- SiH3(NMe2) adsorbed on 4H-SiC(0001), with one OH on each top Si atom, molecular adsorbate, areal density 1.02 nm⁻²: rev-vdW-DF2//r2SCAN+rVV10 (remark: not checked against measurements; an idealized termination) adsorption energy (negative if bound) -0.49 eV
- SnMe(NMe2)3 adsorbed on hydroxylated α-Al2O3(0001), with 15.3 bridging OH per nm², molecular adsorbate, areal density 0.73 nm⁻²: r2SCAN+rVV10 (remark: not checked against measurements) adsorption energy (negative if bound) -1.12 eV
- Sn(tBu)(NMe2)3 adsorbed on α-cristobalite SiO2(101) with 4.9 single silanols per nm², molecular adsorbate, areal density 0.61 nm⁻²: HSE06-D3//r2SCAN+rVV10 (remark: the same calculation in r2SCAN+rVV10 missed its lab check) adsorption energy (negative if bound) -1.32 eV
- MoF6 adsorbed on Mo(110) precovered with 10.7 NH per nm², 1.12 nm² cell: rev-vdW-DF2 (remark: this method missed its lab check on clean surfaces) adsorption energy (negative if bound) -2.47 eV, change in adsorption energy from the clean surface (positive if weaker) 0.12 eV
- SiMe3(NHSiMe3) adsorbed on Si(100)-(2×1), with one Cl on each dimer atom, molecular adsorbate, areal density 0.85 nm⁻²: RPBE-D3//r2SCAN+rVV10 (remark: not checked against measurements) adsorption energy (negative if bound) -0.48 eV
- HI adsorbed on Ru(0001) already carrying 11.8 O adatoms per square nanometre, cell cross-section 1.02 nm^2: rev-vdW-DF2 (remark: this method missed its lab check on clean surfaces) adsorption energy (negative if bound) -0.56 eV
- GeCl4 on am-HfO2 with a surface OH concentration of 6.7×10¹⁴ cm⁻², molecular adsorbate, areal density 0.84 nm⁻²: rev-vdW-DF2//r2SCAN+rVV10 (remark: not checked against measurements; one small patch, and a learned potential made the glass; at best metastable, as a reacted form is lower in r2SCAN+rVV10) adsorption energy (negative if bound) -1.00 eV
- CH3I adsorbed on Si/Ti-terminated Ti5Si3(0001): RPBE//rev-vdW-DF2 (remark: the same calculation in rev-vdW-DF2 missed its lab check; its magnetic state may differ from rev-vdW-DF2's; the program warned about an electronic state; some starts fell apart, so it may be short-lived) adsorption energy (negative if bound) -0.50 eV, formation energy (against CH4(g), HI(g) and H2(g)) 0.23 eV